First-principles data

compound, symmetry, method, remark, ΔE_mix vs. Pm-3m AlF3 and Pm-3m AlCl3 [meV per atom]
Al2Cl5F, I4/mmm, SevenNet-l3i5 (machine-learned potential), doubtful: the cell and its end members may not have kept one structure, 52.50
Al2Cl3F3, Fmmm, SevenNet-l3i5 (machine-learned potential), doubtful: the cell and its end members may not have kept one structure, 90.13